Calculated properties

1. SrPdAuGa2 (P4/nmm): r2SCAN meta-GGA C11 122 GPa, C12 48.6 GPa, C13 72.2 GPa, C33 102 GPa, C44 29.6 GPa, C66 15.8 GPa